[transition-state theory on r²SCAN+rVV10] hydroxylated monoclinic ZrO2(-111), with 4.5 bridging OH per nm², reaction Ru(tmm)(CO)3 → Ru(tmm)(CO)2* + CO (Ru(tmm)(CO)3 = tricarbonyl(trimethylenemethane)ruthenium) at a full inhibitor layer of (dimethylamino)trimethylsilane (bound by SiMe3(NMe2) + H* → SiC3H9* + C2H7N; 3.0 per nm²), less one molecule per cell,, 1.33 nm² cell, gas at 10 Pa (remark: not checked against measurements; an unconfirmed saddle; with estimated vibrations): Arrhenius activation energy of the reaction from the adsorbed state (250 °C) = 1.96 eV, log10 of the prefactor of the reaction from the adsorbed state in s⁻¹ (250 °C) = 12.7, log10 of the rate constant of the reaction from the adsorbed state in s⁻¹ (250 °C) = -6.1, log10 of the reverse rate constant in s⁻¹ (250 °C) = 10.5, log10 of the reaction probability per collision (250 °C) = -15.9
[HSE06 on r²SCAN geometries] InGaZnO4 in the amorphous state, In atom (neighbours O at 2.12, 2.18, 2.21, 2.25, 2.33 and 2.48 Å; nearest metal Zn at 3.14 Å; 4.6 Å from the defect) at an O vacancy (charge +1; the missing O was bonded to 3 In and 1 Zn; nearest metals In at 2.1 Å, In at 2.3 Å, In at 2.4 Å, Zn at 2.4 Å and Zn at 3.0 Å) (remark: a learned potential made the glass; it may ionize in a larger cell; this form is never the stable one in HSE06): net s spin on the atom (in its PAW sphere) = 0.010 electrons, net p spin on the atom (in its PAW sphere) = 0.004 electrons, net d spin on the atom (in its PAW sphere) = 0.001 electrons
[rev-vdW-DF2] HfN(100) surface step HfNBr2(a) → HfBr2(a) + N(a) (Hf/N-terminated face) (remark: this method puts whole depositions too far uphill; the program warned about an electronic state): reaction energy (each species adsorbed separately) = 2.45 eV
[PW6B95-D3(BJ)//ωB97X-D3(BJ)] gas-phase reaction CH3C(O)OH + SiCl(OSiH3)3 → HCl + Si(OSiH3)3(OC(O)(CH3)), second reactant: a molecular model of a chloride; surface modeled: silica (remark: not checked against measurements): activation enthalpy at 298 K (from separated reactants, singlet path) = 59.9 kJ/mol